formula; symmetry; method; remark; result; lab value
Zr₃Cu₂Tl₂S₈; C2/m; r2SCAN meta-GGA; -; E_f -1.31 eV atom⁻¹; -
TaSnSe₂; P6₃/mmc; r2SCAN meta-GGA; -; E_f -0.68 eV atom⁻¹; -
Pb₃FeZr₅; P6₃/mcm; r2SCAN meta-GGA; -; site-averaged Fe spin moment m_s in atom-centred spheres 2.35 Bohr magnetons; -
Ga₂IrY; Cmcm; r2SCAN meta-GGA; -; "unscreened free-electron (Drude) plasma energy 4.69 eV; unscreened plasma energy (minimum over polarisation directions) 4.15 eV; first (lowest) plasmon energy 14.83 eV; solar absorptance of an opaque sample 44 %; visible light transmission (VLT) through a 10 nm film 28 %; bandwidth of hyperbolic dispersion 0.00 eV"; -
C₁₂H₁₉NO₇; P2₁; r²SCAN+rVV10; -; "hole effective mass at 4° from [101̄] 4.0 m_0; hole effective mass at 11° from [101] 25 m_0"; -
Ti₃SiN₄; Pm3̄m; r2SCAN meta-GGA; -; "occupation n_3d per Ti atom 2.4; occupied Ti 3d band center relative to the Fermi level -3.95 eV; occupation n_3p per Si atom 1.2; occupied Si 3p band center relative to the Fermi level -7.54 eV; occupation n_2p per N atom 4.2; occupied N 2p band center relative to the Fermi level -5.77 eV"; -
Y₃CSb; Cmcm; r2SCAN meta-GGA; -; "d ln M/d ln V 0.93; bulk modulus 78.0 GPa"; -
Ga₂MgBr₄; C2/m; HSE06 hybrid DFT; -; theoretical E_g 3.24 eV; -
C₁₂H₈N₆; P2₁/c; r²SCAN+rVV10; -; E_f 0.16 eV atom⁻¹; -
Ra₂P₂S₆; P2₁/c; r²SCAN+rVV10 shifted to the HSE06 gap; -; "E_onset (direct absorption, α = 1/μm) 4.35 eV; theoretical onset energy in excess of the band gap E_g 0.18 eV; E_onset (direct absorption, α = 10/μm) 4.47 eV; coefficient of direct absorption for 589 nm light 0.00 per μm; η_max of an ideal 0.5 μm thick solar cell (direct transitions only) 0.0 %"; -
Tl3Al13S21; Cm; r²SCAN shifted to the HSE06 gap; -; "n(589 nm) at 10° from the a axis 2.25; refractive index along the b axis at 589 nm 2.26; refractive index at 24° from [001] at a wavelength of 589 nm 2.27"; -
InCu₂Ca₈; C2/m; r2SCAN meta-GGA; elastically unstable; stiffness coefficient c46 3.0 GPa; -
Zn₃Cu; Pmmn; r2SCAN meta-GGA; -; E_f -0.09 eV atom⁻¹; Zn3Cu (phase not stated): formation enthalpy -33.5 kJ/mol (298 K)
Cu₃BaSi₂; C2/m; r2SCAN meta-GGA; -; "zz component of the Ba electric-field-gradient tensor in its principal axis system -9.33 ×10²¹ V/m²; asymmetry parameter of the electric field gradient at Ba 0.01; magnitude of the Ba quadrupole coupling constant 53.3 MHz; highest ν_NQR(Ba) 26.6 MHz"; -
IrZr₄Si; P4/mcc; r2SCAN meta-GGA; -; ρλ product along the least favorable axis 20.2 ×10⁻¹⁶ Ω m²; -
CoKRb₂F₆; C2/m; r²SCAN+U shifted to the HSE06 gap; -; "E_onset (direct absorption, α = 1/μm) 4.29 eV; theoretical onset energy in excess of the band gap E_g 0.10 eV; E_onset (direct absorption, α = 10/μm) 5.50 eV; coefficient of direct absorption for 589 nm light 0.00 per μm; η_max of an ideal 0.5 μm thick solar cell (direct transitions only) 0.0 %"; -
ZnAuYLa; P4mm; r2SCAN meta-GGA; -; net magnetic moment μ 0.05 μ_B/atom; -
MgY₃; Immm; r2SCAN meta-GGA; -; "imaginary dielectric function ε_2 (interband only) at 3 eV 7.8; imaginary dielectric function ε_2 (interband only) at 5 eV 4.2"; -
HgLiNaTe₂; C2/m; r²SCAN+rVV10; -; "occupation n_5d per Hg atom 10; centroid of the occupied Hg 5d PDOS (E_VBM = 0) -6.87 eV; occupation n_5s per Te atom 1.8; centroid of the occupied Te 5s PDOS (E_VBM = 0) -10.69 eV; occupation n_5p per Te atom 5.1; centroid of the occupied Te 5p PDOS (E_VBM = 0) -1.79 eV"; -
ScAu8Zn2; C2/m; r2SCAN meta-GGA; -; "occupation n_3d per Sc atom 1.9; occupied Sc 3d band center relative to the Fermi level -3.08 eV; occupation n_5d per Au atom 9.7; occupied Au 5d band center relative to the Fermi level -4.89 eV; occupation n_3d per Zn atom 10; occupied Zn 3d band center relative to the Fermi level -7.83 eV"; -
MnTeBr; Pmmn; r²SCAN+rVV10; -; "site-projected magnetic moment of Mn 4.03 Bohr magnetons; site-projected magnetic moment of Te -0.21 Bohr magnetons; site-projected magnetic moment of Br 0.03 Bohr magnetons"; -
Ga₂CaBa; Pnma; r2SCAN meta-GGA; -; "optical reflectivity R at 450 nm 45 %; optical reflectivity R at 550 nm 57 %; optical reflectivity R at 633 nm 53 %; optical reflectivity R at 650 nm 52 %"; -
Ga₉Hf₂Y; P4/mmm; r2SCAN meta-GGA; -; "orbital-resolved DOS at E_F for Y 4d (eV⁻¹ per Y atom) 0.28; orbital-resolved DOS at E_F for Hf 5d (eV⁻¹ per Hf atom) 0.44; orbital-resolved DOS at E_F for Ga 4s (eV⁻¹ per Ga atom) 0.080; orbital-resolved DOS at E_F for Ga 4p (eV⁻¹ per Ga atom) 0.17"; -
Ta₃Zr₂Si₄; P2₁/c; r2SCAN meta-GGA; -; "C_abs/V of a small sphere in water (400–700 nm) 15 μm²/μm³; C_abs/V of a small sphere in water (700–1350 nm) 5.0 μm²/μm³"; -